crystal & symmetry & case & theory & remark & result \\
\hline
(0001) plane of low quartz (α-SiO2) with a silanol number of 9.7 OH/nm² (all geminal) & - & ordered monolayer of the aminosilane C11H19NSi (O-H* + R-SiMe2(NMe2) → O-SiMe2R* + HNMe2, R = benzyl), surface density 2.44 molecules per nm², 2 in each cell & rev-vdW-DF2 & - & mean molecule–substrate bond count 1 per molecule; average Si–O bond length (molecule–surface) 1.71 Å \\
aqueous-phase reaction between SiF(OH)2(CH3) and S(O)2(OH)(OOH) forming SiF(OH)2(OCH3) and H2SO4 & - & 1 M undissociated species in pure water, implicit solvent only & r2SCAN-D4/SMD//B3LYP-D4 & checked against only a few measurements & free-energy change ΔG from reactants to products at 25 °C -332.8 kJ mol⁻¹ \\
thermal ALD of Co on Co(0001) from Co(EtCp)2, then O2, then CH3OH & - & doses: 10 Pa for 2 s then 100 Pa for 10 s then 100 Pa for 10 s, with 5 s purges & a mean-field microkinetic model on r2SCAN+rVV10//rev-vdW-DF2 (worse than guessing on published processes) & this model missed its lab check; the model has no sink for the precursor's carbon, so any that stays limits growth; saturation is unsure, as dense layers rebuild the surface; self-limited growth & net growth per cycle (GPC) of Co at 200 °C 1.1 atoms/nm²; net growth per cycle (GPC) of Co at 300 °C 0.62 atoms/nm²; net growth per cycle (GPC) of Co at 400 °C 0.27 atoms/nm² \\
hydroxylated (001) surface of anatase TiO2, bearing 4.7 terminal OH groups per square nanometre & - & reaction O-H* + SiH(NMe2)3 → O-SiH(NMe2)2* + HNMe2 (first ligand exchange), surface cell area 1.28 nm² & RPBE//r2SCAN+rVV10 & r2SCAN+rVV10 missed its lab check on barriers; a barrierless path may exist; a higher saddle may lie on the way; a lower path may exist; the saddle covers only a later part of the step & forward barrier from the beginning of the reaction path 0.86 eV; saddle-point energy relative to the separated reactants 0.72 eV \\
Sb-doped InGaZnO4 (R3m, 25% of Zn sites substituted, 3.1×10²¹ cm⁻³) & - & crystal with Ga and Zn in separate layers, ordered array of neutral dopants, lattice fixed at undoped r2SCAN, site symmetry 1, no SOC & HSE06 on r2SCAN geometries & this method missed its lab check; the host is distorted throughout the cell; another form is close in energy, and other methods may prefer it & optical effective mass for E ∥ c (pure host, rigid bands, equal electron count) 1.05 m_0; free-carrier optical mass for light polarized perpendicular to c (rigid-band host, equal electron concentration) 0.532 m_0 \\
one extra Ba atom in porous carbon-doped silicon oxide (SiCOH) with two methyl groups for each three Si & - & energetically preferred site of each cell, arithmetic mean over cells & HSE06 on r2SCAN geometries & not checked against measurements; the glass is a bond-switching model & charge-state transition level (0/2+) referenced to the VBM 4.48 eV \\
(100)-oriented orthorhombic Hf0.5Zr0.5O2 on amorphous SiO2 & - & O atom (bonded to 1 H at 0.96 Å, 2 Hf at 2.21 to 2.37 Å and 1 Zr at 2.29 Å; bonded to the added H; 4.5 Å into the orthorhombic Hf0.5Zr0.5O2 from the interface) at interstitial H (charge +1; 3.9 Å into the orthorhombic Hf0.5Zr0.5O2 from the interface) in a stack & r2SCAN ΔSCF on HSE06 geometries & atoms' shifts narrowly missed their lab check; one small model of the interface; the alloy is an ordered stand-in & O 1s core-level shift (CLS) referenced to the same atom in the defect-free cell 2.59 eV \\
β-gallium sesquioxide & - & iron–lithium defect pair (Fe_Ga–Li_i), ground-state configuration in each charge state & DFT-HSE06 & the supercell may bias an open shell's anisotropy; not checked against measurements & ΔEf (q = 0) at a hydrostatic volume change ΔV/V0 = -1.5% 166 meV; ΔEf (q = 0) at a hydrostatic volume change ΔV/V0 = +1.5% -158 meV; ΔE_form (-2% biaxial strain, (001) plane, q = 0) 446 meV; ΔE_form (+2% biaxial strain, (001) plane, q = 0) -402 meV; ΔEf (q = 0) at -1% strain under uniaxial stress along [100] 104 meV; ΔEf (q = 0) at +1% strain under uniaxial stress along [100] -103 meV \\
magnesium monoxide (MgO) & Fm-3m & fluorine–vacancy defect pair (F_O–V_Mg), charge 0, spin 1/2, about C4v symmetry, nucleus: Mg with 6 O at 2.04 to 2.15 Å, 2.15 Å from the atom with the most spin, mean of 4 alike & r2SCAN on HSE06 geometries & HSE06, which gave the structure, may spread the hole too far & ²⁵Mg nuclear quadrupole coupling constant 2.28 MHz; spin density integrated over the atom's Voronoi cell -0.005 electrons \\
amorphous In-Zn-O with In:Zn = 1:2 & - & O atom (neighbours Zn at 1.99 Å (which has 3 O), Zn at 2.01 Å (4 O), In at 2.14 Å (5 O), In at 2.19 Å (6 O); 3.48 Å from the defect) at an O vacancy (charge +2; the missing O was bonded to 2 In and 1 Zn; nearest metals In at 2.1 Å, Zn at 2.2 Å, In at 2.3 Å, Zn at 2.6 Å and Zn at 3.2 Å) & DFT-r2SCAN & such values missed their lab check; a learned potential made the glass & ¹⁷O quadrupolar coupling constant C_Q -3.19 MHz; quadrupolar asymmetry 0.80 \\
HfO2(-111) (monoclinic, clean surface) & - & band of the umbrella of CH3 bonded to N (mixed with the antisymmetric deformation of CH3 bonded to Si; 4 modes per cell) at the reacting site after the step SiMe2(NMe2)2 → SiMe2(NMe2)* + NMe2*, 1.3 nm² supercell & r2SCAN+rVV10 & such values missed their lab check in r2SCAN+rVV10; the product may have lower forms & ν̃_harm of the band's lowest-wavenumber component 1407 1/cm; position of the band's highest-lying mode in the harmonic approximation 1453 1/cm \\
aqueous-phase deprotonation [In(C2HO4)(H2O)5]²⁺ → [In(C2O4)(H2O)4]⁺ + H⁺ + H2O & - & ligand, in any protonation state: oxalate & ωB97M-V/C-PCM//B3LYP-D4 with no outer waters and a literature proton hydration energy & the same calculation in ωB97M-V/SMD missed its lab check & acid dissociation constant (pKa) at 25 °C -9.2 \\
(01-12) surface of α-AlF3 at its hexacoordinate site & - & reaction Al* + F* + CH3COOH(g) → Al(CH3COO)* + HF(g) at a top Al atom (originally bonded to 6 F), surface unit cell of 1.92 nm² & r2SCAN+rVV10 & not checked against measurements & reaction energy for uptake of the ligand -1.26 eV \\
amorphous Ga-Zn-O with Ga:Zn = 2:1 & - & O atom (bonded to 2 Ga and 1 Zn; 3.99 Å from the defect) at interstitial H (charge -1; as H on metal; nearest metals Zn at 1.6 Å, Ga at 1.8 Å, Ga at 2.9 Å, Zn at 3.1 Å and Zn at 3.2 Å) & DFT-r2SCAN & not checked against measurements; a learned potential made the glass; usually not the lowest form at this charge; without the cell's charged background, about 0.2 eV higher per unit of positive charge; with the core hole its sign may differ & O 1s binding energy shift in the initial-state approximation, relative to the O mean in the pristine film -0.69 eV; initial-state oxygen 1s core-electron binding energy minus that of the same atom without the defect -0.12 eV \\
(10-14)-oriented MnCl2 surface & - & reaction Mn* + 2 Cl* + 2 PEt3(g) → Mn vacancy + MnCl2(PEt3)2(g) at a top Mn atom (originally bonded to 5 Cl), surface unit cell of 1.58 nm² & r2SCAN+rVV10 & not checked against measurements & energy change of the overall reaction per etched atom 0.32 eV \\
hydroxylated wurtzite ZnO(0001) (5.6 bridging OH/nm²) & - & Mo atom (bonded to 6 C) of intact adsorbed Mo(CO)6, coverage = 0.92/nm2 & PBEsol ΔSCF on r2SCAN+rVV10 geometries & its lab check passed, but had no case like this; the slab has an unscreened polarization field; the slab's own field lowers the top's lines by roughly 0.2 eV against the substrate's; its calibration, in a metal, may not carry over; a bond of the surface opens; less sure for a transition metal in a compound & BE(Mo 3d5/2) relative to E_vac of the surface prior to adsorption (single-line experimental calibration) 230.99 eV \\